{"formula": "Rh(211) surface with adsorbed Rh(acac)3", "case": "acac: acetylacetonate", "xc": "RPBE//rev-vdW-DF2", "remark": "the same calculation in rev-vdW-DF2 missed its lab check", "adsorption energy (negative if bound) [eV]": 0.02, "formation energy (against Rh(s), CH4(g), H2O(g) and H2(g)) [eV]": 19.68}
{"formula": "cuprite (cuprous oxide)", "case": "nitrogen-on-oxygen substitution, most stable configuration of each charge state", "xc": "DD-r²SCAN", "remark": "not checked against measurements", "isotropic principal value of the elastic dipole (positive if it expands the crystal) (charge -1, Fermi level at the valence band top) [eV]": -1.7}
{"formula": "isolated slab with 8 metal-atom layers built from bulk P21/c Hf0.5Zr0.5O2 in the (011) orientation", "case": "interleaved Hf and Zr atomic planes, adsorbate-free", "xc": "r²SCAN+rVV10", "remark": "not checked against measurements", "surface stress along the cell's 5.11 Å edge (positive if tensile) [N/m]": -1.54, "surface stress perpendicular to the cell's 5.11 Å edge (positive if tensile) [N/m]": 2.04, "magnitude of the shear surface stress along the cell's 5.11 Å edge [N/m]": 0.28}
{"formula": "trifluoroacetylacetone (enol) adsorbed on fluorinated monoclinic HfO2(-111), with 18.3 F per nm²", "case": "coverage 0.76 per nm², intact", "xc": "HSE06-D3//r²SCAN+rVV10", "remark": "not checked against measurements; the surface is metastable, as it has a lower form; a bond of the surface opens", "adsorption energy (negative if bound) [eV]": -1.34}
{"formula": "polar orthorhombic (Pca21) HfO2 with Gd on 3.12% of the cation sites and Nb on 3.12% of the cation sites", "case": "stress-free, one quasi-random Hf30GdNbO64 cell", "xc": "HSE", "remark": "not checked against measurements", "Hill bulk modulus [GPa]": 212, "Hill shear modulus [GPa]": 115}
{"formula": "dissociative electron capture by gaseous TeH(NCO) to give Te(NCO) + H⁻", "xc": "B2GP-PLYP-D3(BJ)//ωB97X-D3(BJ)", "remark": "not checked against measurements", "thermochemical threshold energy at 0 K [eV]": 1.97}
{"formula": "InGaZnO4 (amorphous, initially bare) after O → S substitution at 3.4 nm⁻²", "case": "reaction O(surface) + H2S(g) → S(surface) + H2O(g), cell area 1.16 nm²", "xc": "r²SCAN+rVV10", "remark": "not checked against measurements; one patch of a glass that a learned potential made", "mean reaction energy (from zero up to this coverage) [eV]": -1.21, "mean reaction energy (from 1.7 per nm² up to this coverage) [eV]": -1.04}
{"formula": "Mo(OH)Cl4* decomposition to MoOCl4* + H* over Mo/N-terminated β-Mo2N(001)", "xc": "rev-vdW-DF2", "O-H distance in the transition state (breaking bond) [Å]": 1.31, "magnitude of the transition state's imaginary frequency (rigid slab) [cm-1]": 1510, "net Bader charge on the adsorbate in the transition state [e]": -1.46, "zero-point correction to the forward barrier [eV]": -0.20}
{"formula": "amorphous Al2O3 with 7.2 OH/nm²", "case": "Mo(CO)6 adsorbed on a full inhibitor layer of methanesulfonic acid (bound by MeSO3H + OH* → CH3SO3* + H2O; 3.6 per nm²), less one molecule per cell,, supercell area 1.11 nm², p_gas = 10 Pa", "xc": "transition-state theory on HSE06-D3(BJ)//r²SCAN+rVV10", "remark": "not checked against measurements; one patch of a glass that a learned potential made; the slab has a lower form; with estimated vibrations", "log10 of the equilibrium fractional coverage by the intact molecule, ignoring reactions (250 °C)": -6.1}
{"formula": "K3Au5Pb", "sg": "Imma, #74", "case": "DFT-r2SCAN optimised structure, a0 < c0 < b0", "xc": "HSE", "product ρλ of resistivity and mean free path (constant mean free path, along a) [×10⁻¹⁶ Ω m²]": 25.7, "product ρλ of resistivity and mean free path (constant mean free path, along b) [×10⁻¹⁶ Ω m²]": 83.7, "product ρλ of resistivity and mean free path (constant mean free path, along c) [×10⁻¹⁶ Ω m²]": 60.7, "product ρλ of resistivity and mean free path (constant mean free path, from the conductivity's mean over directions) [×10⁻¹⁶ Ω m²]": 44.6}
{"formula": "reaction Mo((CH3)3CN)2(N(CH3)2)2* → Mo((CH3)3CN)2(N(CH3)2)* + N(CH3)2* on Si-terminated Mo3Si(110)", "xc": "harmonic transition-state theory on rev-vdW-DF2", "remark": "this method missed its lab check on barriers; the barrier may be far too high, as the path may not begin at the reactant's lowest pose", "log10 of the forward rate constant in s⁻¹ (200 °C)": 5.7, "log10 of the forward rate constant in s⁻¹ (300 °C)": 7.1, "log10 of the forward rate constant in s⁻¹ (400 °C)": 8.0, "log10 of the backward rate constant in s⁻¹ (300 °C, per site at unit coverages)": -1.1, "log10 of the reaction probability per collision from the gas (300 °C)": 0.0}
{"formula": "amorphous Ga-Zn oxide (Ga:Zn = 5:1)", "case": "O atom (bonded to 3 Ga; 3.48 Å from the defect) at an O vacancy (charge 0; the missing O was bonded to 3 Ga; nearest metals Ga at 1.4 Å, Ga at 1.5 Å, Ga at 2.1 Å, Ga at 3.2 Å and Ga at 3.3 Å)", "xc": "LAK on r²SCAN geometries", "remark": "such values missed their lab check; a learned potential made the glass; the sign means little, as η is near 1", "quadrupole coupling C_Q of ¹⁷O [MHz]": 3.78}
{"formula": "bare Cu(111)", "case": "C atom (in C3H9Si; bonded to 3 H and Si; one of 3 alike) of the adsorbed product of the step SiMe3(NMe2) → SiMe3* + NMe2*, coverage 1.14 per nm²", "xc": "r²SCAN+rVV10", "remark": "the product may have lower forms", "shortest bond length C-H [Å]": 1.09, "longest bond length C-H [Å]": 1.10, "bond length C-Si [Å]": 1.89, "height above the adsorbate-free surface's top heavy atom [Å]": 3.0}
{"formula": "2H-MoS2", "sg": "P63/mmc", "case": "N on S's site next to P on S's site, 2H polytype, at the measured lattice, charge 0, atom: P with 1 N at 2.02 Å and 3 Mo at 2.42 Å, part of the defect", "xc": "PBEsol ΔSCF on r²SCAN geometries", "remark": "such values missed their lab check, which had only other elements", "core-level P 2p binding-energy shift (relative to P on S's site at charge -1) [eV]": 1.63}
{"formula": "freestanding (100)-oriented film of rocksalt MgO (Fm-3m, 12 cation layers thick)", "case": "uncovered surfaces", "xc": "r²SCAN on r²SCAN+rVV10 geometries", "remark": "not checked against measurements", "surface energy (mean of both faces) [J/m²]": 1.1, "energy relative to the bulk rock salt (Fm-3m) phase [meV per cation]": 99.9, "magnitude of the difference between its faces' vacuum levels [eV]": 0.00}
{"formula": "reaction Ni(iPr-amd)2* → Ni(CH3CH(CH2)NC(CH3)NCH(CH3)CH3)(iPr-amd)* + H* on Al/Ni-terminated NiAl(110) precovered with 2.4 CH3 per nm²", "case": "1.64 nm² cell, iPr-amd: N,N'-diisopropylacetamidinate", "xc": "RPBE//rev-vdW-DF2", "remark": "any barrier to entering the layer is left out", "energy of the transition state relative to the gas-phase reactant [eV]": 3.09}
{"formula": "2L α-In2Se3 (tetrahedral sides outward, AbBcA/BaCcB → AbBcA/CbAaC sliding)", "case": "vertical pressure Pz = 2 GPa, site labels in bottom-up order, uppercase anions", "xc": "LDA", "remark": "not checked against measurements; a layer's own planes slip at some shifts, so it may keep its form only by symmetry", "lattice constant (fixed at the lone layer's) [Å]": 3.982, "change in the electrostatic potential step (vacuum above minus below) [mV]": -119.6, "switchable 2D polarization (half the magnitude of the change in the vertical dipole per area) [pC/m]": 0.529}
{"formula": "bare Co(0001)", "case": "reaction MoCp2H2 → MoH(C5H5)2* + H* (MoCp2H2 = bis(cyclopentadienyl)dihydridomolybdenum), 0.84 nm² cell", "xc": "optB88-vdW//r²SCAN+rVV10", "remark": "not checked against measurements", "reaction energy (from the separated reactants to the adsorbed products, with the surface annealed) [eV]": -1.91}
{"formula": "Mo", "sg": "Im-3m", "case": "Mn on Mo's site at the coherent twin boundary on (112)", "xc": "RPBE on r²SCAN geometries", "remark": "not checked against measurements", "segregation energy (on the site nearest the fault plane, negative if bound) [eV]": -0.077, "segregation energy (on the lowest site near the fault, negative if bound) [eV]": -0.151}
{"formula": "amorphous InZnO_x (In/Zn = 1/3)", "case": "O atom (bonded to 1 In and 2 Zn; to 1 In and 3 Zn without the defect; 3.54 Å from the defect) at interstitial H (charge -1; as a hydroxyl; nearest metals Zn at 2.4 Å, Zn at 2.5 Å, Zn at 2.6 Å, Zn at 2.6 Å and Zn at 2.7 Å)", "xc": "r²SCAN", "remark": "such values missed their lab check; a learned potential made the glass; it may ionize in a larger cell; metals trap two of the electrons, and in HSE06 such forms are almost never as stable as charge +1", "quadrupole coupling C_Q of ¹⁷O [MHz]": 2.25, "field-gradient asymmetry η": 0.64}
{"formula": "monoclinic HfO2(001)/amorphous SiO2 stack", "case": "O atom (bonded to 1 Si at 1.71 Å and 2 Hf at 2.07 to 2.16 Å; 3.0 Å from the defect's centre; 0.2 Å into the monoclinic HfO2 from the interface) at interstitial H (charge +1; 2.2 Å into the amorphous SiO2 from the interface) in a stack", "xc": "PBEsol ΔSCF on HSE06 geometries", "remark": "atoms' shifts narrowly missed their lab check; one small model of the interface; includes a wider rearrangement of the stack", "core-level O 1s binding-energy shift (relative to the same atom without the defect) [eV]": 1.95, "initial-state part of the O 1s shift (relative to the same atom without the defect) [eV]": 1.52, "final-state (screening) part of the O 1s shift (relative to the same atom without the defect) [eV]": 0.43}
{"formula": "reaction Ta(CH3O)5(g) + Si2H6(g) → TaSi2(s) + 5 CO(g) + 21/2 H2(g)", "xc": "ωB97M-V with measured sublimation enthalpies and rev-vdW-DF2's formation energy of the solid", "remark": "this method missed its lab check", "reaction enthalpy at 298 K [eV]": 6.85}
{"formula": "perovskite cell of 4 SrTiO3 units with 1 of its titanium atoms replaced by carbon", "case": "stress-free, space group P1, pseudocubic axes a ≤ b ≤ c", "xc": "r²SCAN+rVV10", "remark": "not checked against measurements; the cell is polar, so this may be a frozen ferroelectric's response; omits the quantum motion that keeps real SrTiO3 non-polar; includes local shifts around the defects", "ionic polarization from formal charges [μC/cm²]": 54.3}
{"formula": "the gas-phase dissociative electron attachment e⁻ + SH(NMe2) → S(NMe2) + H⁻", "xc": "CCSD(T)//ωB97X-D3(BJ)", "remark": "not checked against measurements", "thermochemical threshold energy at 0 K [eV]": 2.23}
{"formula": "interstitial Al impurity in hydrogenated silicon nitride dielectric (amorphous SiN:H, [H] = 20 at.%)", "case": "energetically preferred site of each cell, arithmetic mean over cells", "xc": "r²SCAN", "remark": "not checked against measurements; the glass is a bond-switching model; the guest binds to a flaw of the glass in some cells", "transition level above valence band (+3/+1) [eV]": 0.43}
{"formula": "gas-phase reaction WCl5 + SiF(OSiH3)3 → WCl4F + SiCl(OSiH3)3", "case": "second reactant: a molecular model of a fluoride; surface modeled: silica", "xc": "ωB97M-V//ωB97X-D3(BJ)", "remark": "not checked against measurements; strong spin-orbit coupling is left out", "reaction enthalpy at 298 K [kJ/mol]": 26.4, "Gibbs energy of reaction at 100 °C and 1 bar [kJ/mol]": 16.7, "Gibbs energy of reaction at 200 °C and 1 bar [kJ/mol]": 14.3, "Gibbs energy of reaction at 300 °C and 1 bar [kJ/mol]": 12.0, "Gibbs energy of reaction at 400 °C and 1 bar [kJ/mol]": 9.6}
{"formula": "the aqueous cleavage of the Si-H bond of Si(GeH3)F2-H (a cluster model of SiGe) by OH⁻", "case": "3 further explicit waters, etchant at 1 mol/L, associative path", "xc": "DLPNO-CCSD(T)/CBS//B3LYP-D4 plus ωB97M-V/SMD solvation", "remark": "this method missed its lab check; in ωB97M-V/SMD it lies below a neighboring minimum, so is no barrier from that side", "Gibbs energy of the third transition state relative to the separated reactants (2 H transfers, 25 °C) [kJ/mol]": 23.7}
{"formula": "isolated neutral Ag–Hg atom pair", "case": "lowest state identified, atoms colliding head-on, vs. initial relative kinetic energy", "xc": "scalar-relativistic CCSD(T)", "remark": "not checked against measurements; less sure, as one determinant describes the pair poorly", "distance of closest approach (at 300 eV) [Å]": 1.010}
{"formula": "gaseous GeCl3(OEt)⁻", "case": "doublet, anion of: trichloro(ethoxy)germane", "xc": "ωB97X-D3(BJ)", "largest Cl-Ge-O angle [degrees]": 101}
{"formula": "amorphous form of Ga2O3", "case": "Ga atom (with a share of the trapped electrons; neighbours O at 1.95, 1.97 and 1.98 Å; nearest metal Ga at 2.46 Å; 2.45 Å from the defect) at an O vacancy holding one H (charge -1; as H on metal; the missing O was bonded to 3 Ga; nearest metals Ga at 1.7 Å, Ga at 1.8 Å, Ga at 2.5 Å, Ga at 3.0 Å and Ga at 3.7 Å)", "xc": "HSE06 on r²SCAN geometries", "remark": "such values missed their lab check; a learned potential made the glass; metals trap two of the electrons, and in HSE06 such forms are almost never as stable as charge +1", "quadrupole coupling C_Q of ⁷¹Ga [MHz]": 25.7, "field-gradient asymmetry η": 0.38}
{"formula": "amorphous mixed oxide of indium, gallium and zinc in the atomic proportions 3:1:2", "case": "O atom (bonded to 4 In; 2.63 Å from the defect) at an O vacancy (charge 0; the missing O was bonded to 2 In and 1 Ga; nearest metals In at 1.5 Å, In at 1.6 Å, Ga at 2.9 Å, Ga at 3.1 Å and In at 3.4 Å)", "xc": "r²SCAN", "remark": "not checked against measurements; a learned potential made the glass; it may ionize in a larger cell; includes a lasting rearrangement of the glass; with the core hole its sign may differ", "initial-state O 1s binding-energy shift (relative to its element's mean in the defect-free film) [eV]": -0.34, "initial-state O 1s binding-energy shift (relative to the same atom without the defect) [eV]": -0.33}
{"formula": "reaction Cu(hfac)2(g) + 2 [Al(N(CH3)2)3]2(g) + 4 H2(g) → CuAl2(s) + 2 Al(N(CH3)2)2(hfac)(g) + 8 HN(CH3)2(g)", "case": "hfac: hexafluoroacetylacetonate", "xc": "optB88-vdW//rev-vdW-DF2", "remark": "this method missed its lab check, putting depositions too far uphill", "electronic reaction energy [eV]": 1.34, "reaction free energy with each gas at 1 bar (200 °C) [eV]": -1.49, "reaction free energy with each gas at 1 bar (300 °C) [eV]": -2.19, "reaction free energy with each gas at 1 bar (400 °C) [eV]": -2.87}